Calculated properties

## ordered Zr0.25Ti0.75Ru (Pmmm)
DFT-r2SCAN results
Zr 4d electron count per atom (filled states): 3.0
centre of gravity of the occupied Zr 4d states with respect to the Fermi energy: -3.17 eV
Ti 3d electron count per atom (filled states): 2.7
centre of gravity of the occupied Ti 3d states with respect to the Fermi energy: -2.68 eV
Ru 4d electron count per atom (filled states): 7.4
centre of gravity of the occupied Ru 4d states with respect to the Fermi energy: -2.97 eV

## Ti3PtO (I4/mcm)
DFT-r2SCAN results
Ti 3d electron count per atom (filled states): 2.8
centre of gravity of the occupied Ti 3d states with respect to the Fermi energy: -2.17 eV
Pt 5d electron count per atom (filled states): 8.9
centre of gravity of the occupied Pt 5d states with respect to the Fermi energy: -4.11 eV
O 2p electron count per atom (filled states): 4.9
centre of gravity of the occupied O 2p states with respect to the Fermi energy: -8.10 eV

## C4H5O3F3 (C2)
r2SCAN+rVV10 results
C 2p electron count per atom (filled states): 2.2
centre of gravity of the occupied C 2p states with respect to the top of the valence band: -5.01 eV
H 1s electron count per atom (filled states): 0.6
centre of gravity of the occupied H 1s states with respect to the top of the valence band: -5.17 eV
O 2p electron count per atom (filled states): 4.7
centre of gravity of the occupied O 2p states with respect to the top of the valence band: -3.36 eV

## Sr2AlUO6 (Fm-3m)
r2SCAN+U results
Al 3p electron count per atom (filled states): 0.7
centre of gravity of the occupied Al 3p states with respect to the top of the valence band: -4.55 eV
U 6d electron count per atom (filled states): 1.8
centre of gravity of the occupied U 6d states with respect to the top of the valence band: -4.14 eV
U 5f electron count per atom (filled states): 2.6
centre of gravity of the occupied U 5f states with respect to the top of the valence band: -1.75 eV

## Ag5AlF8 (I-4)
DFT-r2SCAN results
Ag 4d electron count per atom (filled states): 9.9
centre of gravity of the occupied Ag 4d states with respect to the top of the valence band: -1.62 eV
Al 3p electron count per atom (filled states): 0.5
centre of gravity of the occupied Al 3p states with respect to the top of the valence band: -5.38 eV
F 2p electron count per atom (filled states): 5.7
centre of gravity of the occupied F 2p states with respect to the top of the valence band: -4.40 eV

## BaC4O4 (I4/mcm)
DFT-r2SCAN results
Ba 5p electron count per atom (filled states): 6.0
centre of gravity of the occupied Ba 5p states with respect to the top of the valence band: -11.87 eV
C 2p electron count per atom (filled states): 2.2
centre of gravity of the occupied C 2p states with respect to the top of the valence band: -6.29 eV
O 2p electron count per atom (filled states): 4.8
centre of gravity of the occupied O 2p states with respect to the top of the valence band: -4.42 eV

## Sm3Mn4Sn4 (Immm)
DFT-r2SCAN results
Sn 5p electron count per atom (filled states): 3.3
centre of gravity of the occupied Sn 5p states with respect to the Fermi energy: -2.65 eV

## AgV4Se8 (C2/m)
DFT-r2SCAN results
Ag 4d electron count per atom (filled states): 9.7
centre of gravity of the occupied Ag 4d states with respect to the Fermi energy: -4.07 eV
V 3d electron count per atom (filled states): 3.7
centre of gravity of the occupied V 3d states with respect to the Fermi energy: -2.16 eV
Se 4p electron count per atom (filled states): 4.5
centre of gravity of the occupied Se 4p states with respect to the Fermi energy: -3.07 eV

## SrOs2P2 (I4/mmm)
DFT-r2SCAN results
Os 5d electron count per atom (filled states): 7.2
centre of gravity of the occupied Os 5d states with respect to the Fermi energy: -3.12 eV
P 3p electron count per atom (filled states): 3.6
centre of gravity of the occupied P 3p states with respect to the Fermi energy: -4.99 eV

## Ti2FeNiIr2Ga2 (P-4m2)
DFT-r2SCAN results
Ir 5d electron count per atom (filled states): 8.0
centre of gravity of the occupied Ir 5d states with respect to the Fermi energy: -3.56 eV
Ga 4s electron count per atom (filled states): 1.2
centre of gravity of the occupied Ga 4s states with respect to the Fermi energy: -7.97 eV
Ga 4p electron count per atom (filled states): 2.6
centre of gravity of the occupied Ga 4p states with respect to the Fermi energy: -4.13 eV

## Ca2MnTaO6 (P-1)
r2SCAN+U results
Mn 3d electron count per atom (filled states): 4.9
centre of gravity of the occupied Mn 3d states with respect to the top of the valence band: -3.77 eV
Ta 5d electron count per atom (filled states): 2.4
centre of gravity of the occupied Ta 5d states with respect to the top of the valence band: -4.70 eV
O 2p electron count per atom (filled states): 5.1
centre of gravity of the occupied O 2p states with respect to the top of the valence band: -3.23 eV

## Ba3Co2RuO9 (Cm)
r2SCAN+U results
O 2p electron count per atom (filled states): 5.1
centre of gravity of the occupied O 2p states with respect to the top of the valence band: -2.81 eV